ZrMoSi4 [P2]
functional: PBEsol+SOC
density of states within about 0.4 eV of the Fermi energy: 0.293 states/eV per atom

Ta3Nb2VN6 [P-6], +1% axial strain in the [0001] direction
functional: PBE
density of states within about 0.4 eV of the Fermi energy: 0.175 states/eV per atom
E(ε) − E(0): 1.912 meV atom⁻¹
uniaxial stress σ (positive in tension): 5.508 GPa

Hf3ReS8 [P-6m2], pressure: 1.5 GPa
functional: PBE+D3(BJ)
remark: doubtful
density of states within about 0.4 eV of the Fermi energy: 0.291 states/eV per atom

4Hc-tantalum(IV) selenide
functional: LDA
remark: doubtful
density of states within about 0.4 eV of the Fermi energy: 0.671 states/eV per atom